{"compound": "Na2Ca2SbBi", "space_group": "P4mm", "method": "r²SCAN", "mean electron effective mass [m_e]": 0.46}
{"compound": "Sr2SCl2", "space_group": "P-3m1, No. 164", "method": "r2SCAN+D3(BJ)", "remark": "doubtful: it relaxed to a cell whose proportions differ from the given one's by over 8%", "mean electron effective mass [m_e]": 0.58}
{"compound": "BaBi2O6", "space_group": "P-31m, No. 162", "method": "DFT-LDA", "mean electron effective mass [m_e]": 0.42}
{"compound": "Zn3HgSe2STe", "space_group": "Pm, No. 6", "method": "HSE", "mean electron effective mass [m_e]": 0.12}
{"compound": "SrAg2Se2", "space_group": "P-3m1", "method": "optB88-vdW", "mean electron effective mass [m_e]": 0.08}
{"compound": "KNaSn2Br6", "space_group": "R3", "method": "GGA-PBEsol", "mean electron effective mass [m_e]": 0.83}
{"compound": "SrN3F", "space_group": "P21/m, No. 11", "method": "HSE", "mean electron effective mass [m_e]": 1.20}
{"compound": "AgInGa4Te3SSe4", "space_group": "Cm, No. 8", "method": "mTASK", "remark": "doubtful", "mean electron effective mass [m_e]": 0.33}
{"compound": "Zn3Al2Se6", "space_group": "R3, No. 146", "method": "GGA-PBEsol", "mean electron effective mass [m_e]": 0.14}
{"compound": "NaCa2InCl6", "space_group": "R3, No. 146", "method": "r²SCAN", "mean electron effective mass [m_e]": 0.91}
{"compound": "Mg4P2O", "space_group": "I4/mmm, No. 139", "method": "MS-PBEl", "mean electron effective mass [m_e]": 0.32}
{"compound": "CuAlTe2", "space_group": "Pm, No. 6", "method": "MS1", "mean electron effective mass [m_e]": 0.35}
{"compound": "YAgS2", "space_group": "C2, No. 5", "method": "vdW-DF-cx", "mean electron effective mass [m_e]": 0.48}
{"compound": "Mg2SiGeAs4", "space_group": "I-4, No. 82", "method": "HSE", "remark": "doubtful", "mean electron effective mass [m_e]": 0.56}
{"compound": "Lu3AgO6", "space_group": "P-1", "method": "r²SCAN", "mean electron effective mass [m_e]": 1.29}
{"compound": "HgTl2SnBr4", "space_group": "C2/m, No. 12", "method": "GGA-PBEsol", "mean electron effective mass [m_e]": 0.29}
{"compound": "HgZn2Te3", "space_group": "Imm2", "method": "r²SCAN", "mean electron effective mass [m_e]": 0.07}
{"compound": "MgHgS2", "space_group": "Pmn21", "method": "r²SCAN", "mean electron effective mass [m_e]": 0.24}
{"compound": "Sr3GeN3", "space_group": "R-3, No. 148", "method": "HLE17", "mean electron effective mass [m_e]": 0.79}
{"compound": "Ga4CO4", "space_group": "Cmc21, No. 36", "method": "DFT-LDA", "mean electron effective mass [m_e]": 0.27}
{"compound": "ScAgSSe", "space_group": "R3m, No. 160", "method": "r²SCAN", "mean electron effective mass [m_e]": 0.72}
{"compound": "In4Ga2AsP3Sb2", "space_group": "P1, No. 1", "method": "HSE", "mean electron effective mass [m_e]": 0.06}
{"compound": "In6P2As3Sb", "space_group": "P-4m2, No. 115", "method": "HSE", "mean electron effective mass [m_e]": 0.03}
{"compound": "Na2ZnO2", "space_group": "I4/mmm, No. 139", "method": "OFR2", "mean electron effective mass [m_e]": 0.49}